With DFT-r2SCAN, we obtain for substitutional Cd on the Ta site in Aurivillius-phase strontium bismuth tantalate (Cmc21, no. 36) a Cd–O nearest-neighbour bond length for charge +1 of 2.11 Å, a Cd off-site displacement, q = +1 of 0.06 Å, a Cd–O nearest-neighbour bond length for charge 0 of 2.14 Å, a Cd off-site displacement, q = 0 of 0.08 Å, a Cd–O nearest-neighbour bond length for charge -3 of 2.16 Å and a Cd off-site displacement, q = -3 of 0.16 Å.